Simulation summary

Formula; Symmetry; Case; Theory; Result
cubic aluminium antimonide; -; H_Sb defect; DFT-HSE06; "distance between H and its nearest neighbor Al in the +2 charge state 1.63 angstrom; off-center distance of the H dopant, charge state +2 0.90 angstrom; distance between H and its nearest neighbor Al in the 0 charge state 1.61 angstrom; off-center distance of the H dopant, charge state 0 1.15 angstrom; distance between H and its nearest neighbor Al in the -2 charge state 1.68 angstrom; off-center distance of the H dopant, charge state -2 1.35 angstrom"
alpha-Al2O3; R-3c; H on O's site; DFT-HSE06; "distance between H and its nearest neighbor Al in the +1 charge state 1.91 angstrom; off-center distance of the H dopant, charge state +1 0.11 angstrom; distance between H and its nearest neighbor Al in the -1 charge state 1.63 angstrom; off-center distance of the H dopant, charge state -1 1.78 angstrom"
cubic aluminum monophosphide; -; H_P defect; DD-RSH-CAM; "distance between H and its nearest neighbor Al in the 0 charge state 1.68 angstrom; off-center distance of the H dopant, charge state 0 1.36 angstrom; distance between H and its nearest neighbor Al in the -1 charge state 1.78 angstrom; off-center distance of the H dopant, charge state -1 1.27 angstrom"
In3AlAs4; P-43m; H on As's site, an ordered alloy; DFT-HSE06; "distance between H and its nearest neighbor Al in the +2 charge state 1.65 angstrom; off-center distance of the H dopant, charge state +2 0.77 angstrom; distance between H and its nearest neighbor Al in the 0 charge state 1.61 angstrom; off-center distance of the H dopant, charge state 0 1.10 angstrom"
wurtzite AlN; P63mc; H on N's site; DFT-HSE06; "distance between H and its nearest neighbor Al in the -2 charge state 1.75 angstrom; off-center distance of the H dopant, charge state -2 1.36 angstrom"